First-principles data

When Li_Be in SnBeAg2Se4 (space group I-4, No. 82) is calculated with r2SCAN+rVV10 with HSE06 band edges, the transition level above valence band (0/-1) is 0.06 eV and the transition level below conduction band (0/-1) is 1.37 eV.
When C8H8Cu2N8 (space group P21/c, No. 14) is calculated with r2SCAN+rVV10 with HSE06 band edges, the n type limit below conduction band is 1.57 eV.
When the PtHo7I12 (31-42) surface (space group R-3, No. 148) (outermost layer Ho, subsurface Ho5PtI12) is calculated with r2SCAN+rVV10 (remark: 4f levels left out), the calculated gap at face is 0.21 eV.
When N on As's site in Na3As (space group P63/mmc) is calculated with r2SCAN with HSE06 band edges (remark: further charges may be stable), the transition level above valence band (+1/0) is 0.27 eV and the transition level below conduction band (+1/0) is 0.47 eV.